| Compound | Space group | Case | Method | Remark | Formation enthalpy [eV] |
|---|---|---|---|---|---|
| tetragonal barium strontium gold oxide (Ba4SrAu2O8) | I4/mmm, no. 139 | point defect Sr_i^{0}, 30-atom cell, from the pure elements | PBEsol | doubtful | 0.18 |
| orthorhombic intermetallic Ti5In3 | Cmmm, no. 65 | point defect V_In^{0} (next to 4 In and 8 Ti), 32-atom cell, In-rich | HSE06 | doubtful: it includes the strain energy of another functional's geometry | 2.23 |
| tetragonal Np1 O1 Se1 | P4/nmm, no. 129 | point defect V_Np^{0}, 24-atom cell, from the pure elements | MACE-MPA-0 (machine-learned potential) | - | 5.46 |
| monoclinic intermetallic Ti3W5 | C2/m, no. 12 | point defect W_Ti^{0} (next to 8 Ti and 6 W), 24-atom cell, W-rich | r²SCAN | - | -0.25 |
| tetragonal As2 Hf1 Mn1 O8 | I-4m2, no. 119 | point defect V_As^{0} (site 1 of 2), 36-atom cell, from the pure elements | r2SCAN+rVV10 | not the ground state | 6.36 |
| trigonal niobium vanadium phosphide (NbVP) | P31m, no. 157 | point defect Vac_Nb^{0}, 27-atom cell, from the pure elements | HSE06 | doubtful: it includes the strain energy of another functional's geometry | 3.36 |
| Mo3Re2S7Te3 | Cm | neutral S-on-Re antisite (site 1 of 2), 30-atom cell, from the pure elements | rev-vdW-DF2 | doubtful: it includes the strain energy of another functional's geometry | 2.08 |
| tetragonal rubidium sodium selenide (RbNaSe) | P4/nmm, no. 129 | point defect Na_Rb^{0}, 24-atom cell, from the pure elements | HSE06 | doubtful: it includes the strain energy of another functional's geometry | 0.54 |
| SrMg4Ge3 | P4/mmm | neutral Ge vacancy (8-fold site), 32-atom cell, from the pure elements | r²SCAN | - | 2.45 |
| trigonal intermetallic TiNbCo8Al2 | P3m1, no. 156 | point defect Ti_Al^{0} (next to 3 Al, 12 Co and 1 Ti), 36-atom cell, from the pure elements | PBEsol | - | -0.58 |
| LiIO3 | P3 | neutral I vacancy, 30-atom cell, from the pure elements | r²SCAN | - | 7.12 |
| trigonal intermetallic RuCo2Ni | P3m1, no. 156 | point defect Ru_Co^{0} (next to 9 Co and 3 Ru), 36-atom cell, from the pure elements | PET-OMat-S (machine-learned potential) | - | 0.19 |
| rhombohedral intermetallic V7Zn | R-3m, no. 166 | point defect Vac_V^{0} (next to 13 V and 1 Zn), 32-atom cell, Zn-rich | vdW-DF3-opt2 | doubtful: it includes the strain energy of another functional's geometry | 2.91 |
| monoclinic Ba2 Bi2 O2 Te3 | C2/m, no. 12 | point defect V_Te^{0} (6-fold site), 27-atom cell, from the pure elements | rMS-RPBEl | doubtful: it includes the strain energy of another functional's geometry | 1.82 |
| tetragonal intermetallic TaWMo2 | P4/mmm, no. 123 | point defect V_Ta^{0}, 32-atom cell, from the pure elements | PBEsol | - | 4.91 |
| Ni3AgCu2Sn2 | P-4m2 | neutral Cu-on-Sn antisite, 32-atom cell, from the pure elements | HSE06 | doubtful: it includes the strain energy of another functional's geometry | 0.86 |
| Mg4IrRh3 | R-3m | neutral Ir vacancy, 32-atom cell, from the pure elements | PBEsol | - | 0.56 |
| Au6Cu3Ga2 | P-1 | neutral Au-on-Ga antisite, 33-atom cell, from the pure elements | r2SCAN+SOC | doubtful: it includes the strain energy of another functional's geometry | 0.33 |
| BaCaZn2Sn2 | P-3m1 | neutral Ba vacancy, 24-atom cell, from the pure elements | r²SCAN | - | 3.42 |
| trigonal magnesium cadmium mercury sulfide (MgCd2HgS4) | P3m1, no. 156 | point defect V_Mg^{0}, 32-atom cell, from the pure elements | LDA | - | 5.79 |
| rhombohedral intermetallic Ba3SrPt3 | R-3, no. 148 | point defect V_Sr^{0}, 28-atom cell, from the pure elements | r²SCAN | - | 2.10 |
| ScPd5In2 | I4/mmm | neutral In vacancy, 32-atom cell, from the pure elements | PET-MAD-S 1.6 (machine-learned potential) | - | 1.22 |
| hexagonal intermetallic Sc3Ir2CoSn3 | P-62m, no. 189 | point defect V_Sc^{0}, 27-atom cell, from the pure elements | r2SCAN+rVV10 | doubtful: it includes the strain energy of another functional's geometry | 4.27 |
| monoclinic potassium silver zirconium sulfide (K2Ag2ZrS4) | C2, no. 5 | point defect Zr_Ag^{0} (site 1 of 2), 36-atom cell, from the pure elements | AM05 | doubtful: it includes the strain energy of another functional's geometry | -0.04 |